Computed values

r2SCAN run on W (No. 229), constant hydrostatic P = 4 GPa, tension ∥ [111], other σ_ij relaxed, σ and ε referenced to the state under P alone finished: minimum W–W distance at maximum stress among atoms that are neighbors in the unstrained crystal = 2.68 angstrom, length of the longest original W–W bond at the stress maximum = 3.41 angstrom